Simulation summary

rock-salt LaTe (Fm-3m) was studied in PBEsol, harmonic, where its softest optical mode frequency at q = 0 in GGA-PBEsol (negative if unstable) equals 156 cm⁻¹, its GGA-PBEsol frequency of the top Gamma-point phonon excluding the LO shift equals 156 cm⁻¹, its lowest phonon frequency at cell-doubling q-points (PBEsol, negative if imaginary) equals 46 cm⁻¹, its most negative phonon frequency (PBEsol, 0 if no imaginary modes) equals 0 cm⁻¹, its PBEsol highest phonon frequency ω_max equals 156 cm⁻¹ and its average phonon wavenumber in GGA-PBEsol equals 102 cm⁻¹.